Task: estimate the transition-state theory on RPBE with r2SCAN+rVV10's prefactor result for a single Rh adatom at a densely packed step edge of Au(100) (remark: the same calculation in r2SCAN+rVV10 missed its lab check on barriers; the adatom is metastable, as it's lower once it enters or rearranges the surface; functionals disagree on its spin).
Answer: rate per path of hopping on the terrace (25 °C) 4.6e-06 s⁻¹, rate per path of hopping on the terrace (100 °C) 0.018 s⁻¹, rate per path of hopping on the terrace (250 °C) 240 s⁻¹ and rate per path of hopping on the terrace (400 °C) 45000 s⁻¹

Q: What does transition-state theory on r2SCAN+rVV10 with PBEsol's prefactor give for a single Ru adatom at an A step (with a square microfacet), with Ta in every third site of its edge, of Ru(0001) (remark: this method missed its lab check on barriers; the slab's magnetism may be an artefact; the added element's arrangement is assumed)?
A: The rate per path of hopping on the terrace (25 °C) is 20000 s⁻¹, the rate per path of hopping on the terrace (100 °C) is 900000 s⁻¹ and the rate per path of hopping on the terrace (250 °C) is 6.9e+07 s⁻¹.

Q: What does transition-state theory on PBEsol with r2SCAN+rVV10's prefactor give for a single Pt adatom at a B step (with a triangular microfacet) of Mg(0001) (remark: the same calculation in r2SCAN+rVV10 missed its lab check on barriers; the adatom is metastable, as it's lower once it enters or rearranges the surface; the prefactor is assumed, and may be tenfold off)?
A: The rate per path of hopping on the terrace (25 °C) is 9.9e+07 s⁻¹, the rate per path of hopping on the terrace (100 °C) is 7.2e+08 s⁻¹, the rate per path of hopping on the terrace (250 °C) is 6.9e+09 s⁻¹ and the rate per path of hopping on the terrace (400 °C) is 2.4e+10 s⁻¹.

Q: What does transition-state theory on r2SCAN+rVV10 give for a single iridium adatom at an A-type step, with its square microfacet, on Ag(111) (remark: this method missed its lab check on barriers; the adatom is metastable, as it's lower once it enters or rearranges the surface; only a scale, as the barrier is under 3 kT)?
A: The rate per path of hopping on the terrace (100 °C) is 8.6e+10 s⁻¹, the rate per path of hopping on the terrace (250 °C) is 1.9e+11 s⁻¹ and the rate per path of hopping on the terrace (400 °C) is 3e+11 s⁻¹.

Q: What does transition-state theory on r2SCAN+rVV10 give for an adsorbed Mg monomer at a type-B step (triangular microfacet) on Al(111) (remark: this method missed its lab check on barriers; only a scale, as the barrier is under 3 kT)?
A: The rate per path of hopping on the terrace (25 °C) is 2.2e+11 s⁻¹, the rate per path of hopping on the terrace (100 °C) is 3.6e+11 s⁻¹, the rate per path of hopping on the terrace (250 °C) is 6.4e+11 s⁻¹ and the rate per path of hopping on the terrace (400 °C) is 8.8e+11 s⁻¹.

Q: What does transition-state theory on r2SCAN+rVV10 with PBEsol's prefactor give for an adsorbed Rh monomer at a type-B step (triangular microfacet) on Pd(111) (remark: this method missed its lab check on barriers; the adatom is metastable, as it's lower once it enters or rearranges the surface; the slab's magnetism may be an artefact; only a scale, as the barrier is under 3 kT)?
A: The rate per path of hopping on the terrace (25 °C) is 1.8e+11 s⁻¹, the rate per path of hopping on the terrace (100 °C) is 3e+11 s⁻¹, the rate per path of hopping on the terrace (250 °C) is 5.2e+11 s⁻¹ and the rate per path of hopping on the terrace (400 °C) is 7.2e+11 s⁻¹.

Q: What does transition-state theory on r2SCAN+rVV10 with PBEsol's prefactor give for a single Ag adatom at a densely packed step edge of V(110) (remark: this method missed its lab check on barriers; the program warned about an electronic state; only a scale, as the barrier is under 3 kT)?
A: The rate per path of hopping on the terrace (400 °C) is 8.7e+10 s⁻¹.

Task: estimate the transition-state theory on RPBE with PBEsol's prefactor result for a single zinc adatom at an A-type step, with its square microfacet, on Hf(0001) (remark: the same calculation in r2SCAN+rVV10 missed its lab check on barriers; the slab's magnetism may be an artefact; only a scale, as the barrier is under 3 kT).
Answer: rate per path of hopping on the terrace (250 °C) 1.2e+11 s⁻¹ and rate per path of hopping on the terrace (400 °C) 2.2e+11 s⁻¹